| Crystal | Case | Method | Remark | Core-level O 1s binding-energy shift (relative to O bonded to C in gaseous Hhfac) [eV] |
|---|---|---|---|---|
| pristine surface of amorphous InGaZnO₄ | O atom (in C5HF6O2; bonded to C, and to In of the surface) of reacted hexafluoroacetylacetone (enol) (split into C5HF6O2 (on In and Zn) and H (on O)), adsorption density 0.86 nm⁻² | HSE06 ΔSCF on r2SCAN+rVV10 geometries | not checked against measurements; one small patch, and a learned potential made the glass; other products may be lower | -0.65 |